First-principles data

Mo diffusion along the Σ5 twist grain boundary on the (001) plane of fcc Rh by RPBE (remark: the same calculation in r2SCAN missed its lab check) -> segregation energy relative to the most stable site in bulk Rh (negative = favourable) -0.15 eV
oxygen diffusion along the coincidence-site-lattice interface between rhodium (111) and nitrogen-terminated TiN(111), lattices matched 16:13 by surface cells, in-plane rotation 13.9°, TiN lattice strained to fit by -0.4% and -0.4% by DFT (PBEsol) (remark: the same calculation in r2SCAN missed its lab check; an idealized interface; metastable, as the host can rebuild around the defect) -> segregation energy relative to the most stable site in bulk Rh (negative = favourable) -1.26 eV